Simulation summary

r2SCAN+rVV10 predicts that Hg2BeTe3 (Cmc2_1) has an effective hole mass parallel to a of 0.27 m_0, a hole effective mass along the b axis of 0.59 m_0 and an effective hole mass along the crystallographic c axis of 0.96 m_0. r2SCAN+rVV10 predicts that C10H15N3O2 (P2/c) has a valence-band hole effective mass at an angle of 13° to c of 1.2 m_0 and a m* of holes at 13° from the normal to (100) of 3.9 m_0. r2SCAN+rVV10 gives KSnP (P6_3mc) an in-plane (ab) hole effective mass of 2.5 m_0 and an effective hole mass along the crystallographic c axis of 0.19 m_0. r2SCAN meta-GGA gives Li4MnSi2S7 (Cc) a hole mass 22° off [101] of 8.7 m_0, a hole mass 6° off [10−1] of 15 m_0 and a hole effective mass along the b axis of 38 m_0.